Computed values

WMoGe4 (Cmmm), (010) surface, 8.2 Å film; r²SCAN; work function Φ 4.50 eV
ScY2N3 (0 1 0) (Immm, #71), t_film = 9.5 Å; MACE-MPA-0 (machine-learned potential); surface formation energy 1.10 J/m^2
ScOCl, I substituting for Cl in a sheet, 1 in 8; HSE06 (remark: doubtful); CBM depth below vacuum 3.25 eV
ZnHg4Se2Te3 (R3m, #160); Stillinger-Weber (force field); lowest q = 0 optical phonon frequency ν_opt (minus sign if imaginary) 23.91 cm⁻¹
Ir7V (Fm-3m, #225), neutral oxygen interstitial, 32-atom simulation cell; OFR2; DOS near EF (about ±0.4 eV) 0.743 states/eV per atom
Ti4As3 (I-43d, #220); r²SCAN; lattice constant a 7.662 Å
AlGa4Sb5 (I-4m2, #119); HSE06; calculated energy gap 0.94 eV [measured: Al0.2Ga0.8Sb (alloy, F-43m): band gap = 0.94 eV (300 K, cast ingot, p-type 8.6e17 to 2.8e18 cm-3, optical)]
SnTi2O6 (P-31m, #162), indium replacing titanium, 1 out of 6; r²SCAN; net magnetic moment of the simulation cell (spin only) 1 μ_B; maximum site-projected spin moment 0.087 μ_B
VTi2WC4 (0 1 0) (C2/m, #12), t_film = 4.5 Å; PBEsol; work function Φ 4.31 eV
Al2GaV5, (100)-oriented film, thickness ≈ 9 Å, indexed as {110} in the underlying tetragonal cell, In substituted for the outermost Al; SCAN+rVV10; calculated energy gap 0.00 eV
Zr2HfC3 (10-10) (P-3m1, #164), t_film = 5.7 Å; r2SCAN+rVV10+SOC; work function Φ 3.82 eV
MnMgF4 (0 1 0) (C2/c, #15), t_film = 10.8 Å; HSE06; average nearest-neighbor distance 1.975 Å; slab thickness between the outermost nuclei 9.853 Å; shortest interatomic distance d_min 1.944 Å